1. HfZrO<sub>4</sub> (Pc, #7), Y<sub>Hf</sub>-Al<sub>Zr</sub> associate, polar orthorhombic phase, Hf and Zr in alternate (001) planes, charge -1, spin 1/2, about C1 symmetry, nucleus: Hf with 7 O at 2.01 to 2.29 Å, 3.22 Å from the atom with the most spin: DFT-HSE06 (remark: this charge is never the stable one; the isotropic part lacks core polarization) ¹⁷⁷Hf principal hyperfine coupling constant (smallest in magnitude) -2.17 MHz, intermediate-magnitude principal value of the ¹⁷⁷Hf hyperfine tensor -2.28 MHz, hafnium-177 hyperfine interaction tensor eigenvalue farthest from zero -2.31 MHz
2. zinc-blende SiC, B<sub>C</sub>-B<sub>C</sub> associate, 3C polytype, charge +1, spin 1/2, about Cs symmetry, nucleus: C with 4 Si at 1.89 to 1.90 Å, 2.97 Å from the atom with the most spin: r2SCAN on HSE06 geometries (remark: probably depends on the cell's size; in a test radical the isotropic part was over 25% off the all-electron value) ¹³C Fermi contact term a 24.7 MHz, axial component b of the carbon-13 hyperfine tensor (A∥ = a + 2b) 10.2 MHz
3. ZrB2 (P6/mmm), Ge migration by the interstitial mechanism: optB86b-vdW on r2SCAN geometries (remark: not checked against measurements; may not be converged with the cell's size) transition-state solution energy of Ge, highest saddle, vs. elemental bulk Ge 13.13 eV
4. bilayer of GaSe-type GaInS2 (S-Ga-In-S from the bottom) on GaSe midway between AbbA BaaB and AbbA CbbC stacking, bottom-up stacking notation, uppercase anions, strained into a commensurate 1×1 cell: optB86b-vdW (remark: not checked against measurements) electrostatic potential jump from the vacuum below to the vacuum above -349.1 mV
5. Mo<sub>3</sub>Si (Pm-3n, #223), Ru diffusion via vacancies, on the Mo sublattice, in a pair with one Mo vacancy: DFT-r2SCAN Bader charge on Ru at the saddle point -0.60 e, μ(Ru) at the transition state 0 μB, defect relaxation volume in the saddle-point configuration -4.0 Å3, closest Ru-Mo contact in the saddle-point configuration 2.48 Å, closest Ru-Si contact in the saddle-point configuration 2.52 Å
6. ZrN (Fm-3m, #225), Ca diffusion via vacancies, on the Zr sublattice, in a pair with one Zr vacancy: DFT-r2SCAN (remark: not checked against measurements) solute–vacancy binding energy (positive = attractive) 0.02 eV
7. 3R-MoS2 (R3m), Br on S's site, on the 3a site with 3 Mo neighbours at a mean 2.40 Å: DFT-HSE06 (remark: this method missed its lab check) (+1/0) level relative to the valence band maximum 0.87 eV, (+1/0) level's depth below the conduction band minimum 0.43 eV
8. bare Co(0001), band of the bend of CH bonded to two C and Co (mixed with the bend of CH bonded to two C; the highest in wavenumber of 3 such; 2 modes per cell) at the reacting site after the step aniline → NHPh* + H* (aniline dissociates at a bond to H), 0.8 nm² cell: r2SCAN+rVV10 (remark: such values missed their lab check in r2SCAN+rVV10; the product may have lower forms) ω<sub>harm</sub> (intensity-weighted mean) 1399 1/cm, harmonic frequency with H replaced by D 1266 1/cm
9. clean copper (100) surface, ordered monolayer of the carboxylic acid C12H25NO2 (R-COOH → RCOO* + ½ H2, R = 11-aminoundecyl): optB88-vdW on rev-vdW-DF2 geometries (remark: not checked against measurements; a small difference, which magnifies errors) grafting energy per additional molecule between grafting densities of 3.94 and 4.51 nm⁻² (negative = favourable) -2.3 eV, grafting energy per additional molecule between grafting densities of 4.51 and 5.26 nm⁻² (negative = favourable) -2.8 eV
10. wurtzite AlN (P63mc), C on N's site next to C on N's site, charge +3, spin 1/2, about Cs symmetry, nucleus: N with 5 Al at 1.87 to 2.19 Å, 4.34 Å from the atom with the most spin: r2SCAN on HSE06 geometries ¹⁴N nuclear quadrupole coupling constant 1.13 MHz, spin density integrated over the atom's Voronoi cell 0.018 electrons
11. clean Si(111) 2×2 adatom reconstruction, band of the umbrella of GeH3 bonded to Si (2 modes per cell) at the reacting site after the step Ge2H6(g) → GeH3* + GeH3* (at an adatom and the nearest rest atom (bare Si and bare Si)), in-plane cell area of 1.5 nm²: r2SCAN+rVV10 (remark: not checked against measurements; the product may have lower forms) surface-normal component of the infrared intensity per cell 210 km/mol
12. adsorbed AlCl3 on a NiAl(110) surface terminated by aluminum and nickel and already carrying 2.4 acetylacetonate ligands per square nanometer, 1.64 nm² cell, acac: acetylacetonate: rev-vdW-DF2 net Bader charge of the adsorbate -0.36 e, Δφ on adsorption 0.50 eV, harmonic ν<sub>max</sub> of the adsorbate 443 1/cm
13. AlH(CH3)2 adsorbed on Al-terminated γ-TiAl(110) precovered with 4.4 N(CH3)2 per nm², in-plane cell area 1.37 nm²: rev-vdW-DF2 (remark: the layer rearranges into a higher form than its reference, and a lower one may exist; an adsorbed state may be short-lived) shortest adsorbate-surface Al-Al bond length 2.61 Å, shortest adsorbate-to-substrate Al–Ti bond distance 2.78 Å, shortest adsorbate-to-substrate C–Al bond distance 2.49 Å, shortest adsorbate-to-substrate H–Ti bond distance 1.85 Å, max. Al-C bond length (adsorbate) 2.08 Å, intramolecular Al–H bond length of the adsorbed species 1.84 Å
14. clean nickel (111) surface, ordered monolayer of the thiol C12H23F3S (R-SH → RS* + ½ H2, R = 12,12,12-trifluorododecyl), molecules packed at 3.85 per nm², 1 to a cell: r2SCAN+rVV10 on rev-vdW-DF2 geometries (remark: not checked against measurements) reaction energy per molecule relative to the uncoated surface and gas-phase molecules (negative = favorable) -2.84 eV, WF of the uncoated surface 5.00 eV
15. bismuth in place of an hafnium atom in amorphous Hf<sub>41</sub>Si<sub>11</sub>N<sub>48</sub>, sample mean, one value per site: PBEsol on r2SCAN geometries (remark: not checked against measurements; a learned potential made the glass) substitution energy relative to bulk Bi and bulk Hf 4.30 eV
16. wurtzite AlN(0001) capacitor with shorted TaC(110) electrodes, single-domain film of 8 cation layers, sharp interfaces, rocksalt TaC electrodes strained to the film lattice: RPBE on r2SCAN+rVV10 geometries (remark: the same calculation in r2SCAN+rVV10 missed its lab check; an electrode reconstructed; includes any change in the interface's bonding) Δφ<sub>Bn</sub> on switching P from pointing toward the electrode to pointing away from it 0.08 eV
17. Mo(110), with half a layer of O in threefold hollows (2×1), C atom (in C9H17N2Zr; bonded to 3 H and N; one of 4 alike) of reacted ZrCp(NMe2)3 (split into C9H17N2Zr (on Mo and O) and C2H6N (on Mo)), coverage 0.89 per nm²: RPBE ΔSCF on r2SCAN+rVV10 geometries (remark: not checked against measurements; other products may be lower) C 1s BE shift (adsorbate-free surface WF added, ref. C bonded to 3 H and N in ZrCp(NMe2)3 gas) -0.63 eV
18. amorphous SiO<sub>2</sub> layer between (001)-oriented TiN electrodes with an additional 1.7 oxygen atoms per square nanometre, Ti atom (bonded to 5 N at 2.06 to 2.15 Å and 1 O at 2.12 Å; bonded to the added O; 2.2 Å into the electrode from the electrode's outer plane) at O on N's site (in the electrode's outer plane) in a stack: r2SCAN ΔSCF (remark: atoms' shifts narrowly missed their lab check; one small model of the interface) Ti 2p3/2 BE (vs. E<sub>F</sub>, calibrated to one measured line) 455.28 eV, Ti 2p binding energy shift with respect to the average peak position within the electrode without the defect 0.19 eV
19. the reaction Al(C2H5)3F* + RuF4* → Al(C2H5)2F* + Ru(C2H5)F4* on Al/Ru-terminated RuAl(110): harmonic transition-state theory on RPBE//rev-vdW-DF2 (remark: the barrier may be far too high, as the path may not begin at the reactant's lowest pose; the path's real top is probably higher; only an estimate, as no saddle converged; further bonds break past the saddle) log10 of the reverse reaction rate per site in s⁻¹ at unit coverages and 300 °C -10.0
20. H-terminated diamond(111) with a single H on every uppermost C atom, etch step (*C)3CH + HF(g) → (*C)3CF + H2(g) (HF replacing H), simulation cell of 0.88 nm²: HSE06-D3(BJ)//r2SCAN+rVV10 (remark: not checked against measurements) adsorption energy E<sub>ads</sub> before reaction (negative = exothermic) -0.10 eV, E<sub>rxn</sub> (non-interacting products minus non-interacting reactants) 0.82 eV, energy of the adsorbed products relative to the separated reactants 0.76 eV, desorption energy E<sub>des</sub> of the volatile product 0.06 eV
21. wurtzite BeO (P63mc), Bi on Be's site, in the growth that favours it most, with chemical potentials relative to the elements of 0 eV for Bi and -3.81 eV for Be: r2SCAN with HSE06 band edges (remark: an unsure finite-size correction; not converged with the cell's size; not checked against measurements) E<sub>f</sub>(q = -5, E<sub>F</sub> = E<sub>VBM</sub>) 50.57 eV
22. amorphous mixed oxide of indium, gallium and zinc in the atomic proportions 1:1:4, Zn atom (bonded to 4 O; 3.91 Å from the defect) at an O vacancy (charge 0; the missing O was bonded to 4 Zn; nearest metals Zn at 1.6 Å, Zn at 1.7 Å, Zn at 1.8 Å, Zn at 1.8 Å and Ga at 3.5 Å): DFT-r2SCAN (remark: not checked against measurements; a learned potential made the glass; with the core hole its sign may differ) initial-state zinc 1s core-electron binding energy minus its mean value in the film without defects 0.19 eV, Zn 1s binding energy shift in the initial-state approximation, relative to the same atom without the defect -0.04 eV
23. V_Si near the interface of SiO<sub>2</sub> on the 4H polytype of SiC, (1-100) face, 1.1 Å into 4H-SiC from interface 2, site bonded to 3 C + 1 O: DFT-HSE06 (remark: one site in one model; its rebonding leaves an atom further out short of a bond) integrated spin density in charge state -3 1 μB, shortest interatomic distance across the vacant site, O-C, for charge state q = -3 2.85 Å, Hirshfeld spin on the main spin-bearing atom, C, q = -3 0.44 μB
24. alpha-AlF3 (R-3c), Br on F's site: DFT-HSE06 lowest stable defect charge state 0.00 e